DFT results

| Formula | Space group | Case | Method | Remark | Result |
|---|---|---|---|---|---|
| monoclinic MnFe2Ni3 | C2/m | (100) slab, 14.9 Å thin film | SOGGA | - | electronic DOS in a window of about ±0.2 eV centered on the Fermi energy 1.179 states/eV per atom; spin polarisation in the vicinity of the Fermi level -59.35 %; largest single-site spin moment (m_max) 3.199 μ_B |
| tetragonal CaPt4Ge2 | P42/mnm | (001) slab, 3.9 Å thin film | HSE06 | - | electronic DOS in a window of about ±0.2 eV centered on the Fermi energy 0.412 states/eV per atom |
| V4SbSe8 | F-43m | (001) surface, 15.3 Å film | HSE06 | - | electronic DOS in a window of about ±0.2 eV centered on the Fermi energy 0.110 states/eV per atom; spin polarisation in the vicinity of the Fermi level 19.67 %; largest single-site spin moment (m_max) 2.179 μ_B |
| ThCuPO | P4/nmm | - | HSE06 | - | electronic DOS in a window of about ±0.2 eV centered on the Fermi energy 0.024 states/eV per atom |
| rhombohedral Sc4Au3Ge | R-3m | - | r2SCAN | - | electronic DOS in a window of about ±0.2 eV centered on the Fermi energy 0.550 states/eV per atom |
| orthorhombic TaIr | Pmma | (100) slab, 20.6 Å thin film | r2SCAN+SOC | - | electronic DOS in a window of about ±0.2 eV centered on the Fermi energy 0.681 states/eV per atom |
| cubic ScNi | Pm-3m | - | LDA | - | electronic DOS in a window of about ±0.2 eV centered on the Fermi energy 0.633 states/eV per atom; mean Fermi velocity ⟨v_F⟩ 6.116 10⁵ m/s |
| hexagonal LaNiGe | P63/mmc | (11-20) slab, 6.2 Å thin film | r2SCAN+rVV10 | - | electronic DOS in a window of about ±0.2 eV centered on the Fermi energy 1.097 states/eV per atom |
| VSCl | C2/m | sheet, 2 layers | LDA | - | electronic DOS in a window of about ±0.2 eV centered on the Fermi energy 0.923 states/eV per atom; spin polarisation in the vicinity of the Fermi level 15.97 %; largest single-site spin moment (m_max) 1.481 μ_B |
| hexagonal Ca2Ag | P-62m | (10-10) slab, 14.1 Å thin film | r2SCAN+SOC | doubtful | electronic DOS in a window of about ±0.2 eV centered on the Fermi energy 0.777 states/eV per atom |
| Au2AgZn | P4/mmm | (110) surface, 8.5 Å film | r2SCAN+D3(BJ) | - | electronic DOS in a window of about ±0.2 eV centered on the Fermi energy 0.267 states/eV per atom |
| monoclinic La5Pt2 | C2/c | (001) slab, 3.6 Å thin film | WC | - | electronic DOS in a window of about ±0.2 eV centered on the Fermi energy 1.692 states/eV per atom |
| tetragonal NbAlC | P4/nmm | (110) slab, 8.9 Å thin film | r2SCAN+rVV10 | - | electronic DOS in a window of about ±0.2 eV centered on the Fermi energy 0.493 states/eV per atom |
| orthorhombic PdAu2Al6 | Immm | (100) slab, 8.5 Å thin film | r2SCAN+SOC | - | electronic DOS in a window of about ±0.2 eV centered on the Fermi energy 0.421 states/eV per atom |
| tetragonal Ni3Fe | P4/mmm | (110) slab, 7.0 Å thin film | optB86b-vdW | - | electronic DOS in a window of about ±0.2 eV centered on the Fermi energy 1.310 states/eV per atom; spin polarisation in the vicinity of the Fermi level -69.31 %; largest single-site spin moment (m_max) 2.936 μ_B |
| BaAuGa2 | - | film with its surfaces parallel to the (11-20) planes, with a thickness of about 9 Å, orientation given in the ordered crystal's own axes | SCAN+rVV10 | - | electronic DOS in a window of about ±0.2 eV centered on the Fermi energy 0.484 states/eV per atom |